First-principles data

formula	system	theory	remark	result
hydroxylated HfO<sub>2</sub>(-111) of the monoclinic phase, with 2.3 terminal and 2.3 bridging OH groups per nm²	reaction O-H* + AlBr3 → O-AlBr2* + HBr (first ligand exchange), lateral cell size 1.31 nm²	r²SCAN+rVV10	other bonds change too; that state lies past the path's highest saddle	ΔE<sub>ZPE</sub> for reactant adsorption before reaction 0.05 eV
(2×1) Si<sub>0.5</sub>Ge<sub>0.5</sub>(100) with one hydrogen atom chemisorbed on each atom of the surface dimers	etch step (*Ge)(*Si)(*SiH)GeH + HCl(g) → (*Ge)(*SiH)GeHCl + *SiH (HCl breaking the Ge-Si back bond), reacting Ge (pre-reaction bonds Ge–H 1.54, Ge–Si 2.40/2.46, Ge–Ge 2.44 Å), 2.40 Å bond broken, 1.22 nm² slab cell	r²SCAN+rVV10	one random arrangement of the alloy	ΔZPE_ads (before reaction) 0.03 eV; zero-point term in the energy of reaction, referenced to the separated reactants 0.06 eV